PbPt3Sn5 in #15, element: Pb, temperature: 700, vacancies: 4 | PET-MAD, by classical dynamics (remark: an upper limit) | log₁₀ D*(Pb) (value or upper bound, 700 K, 4% Pb vacancies, uMLIP MD): -7.80 cm²/s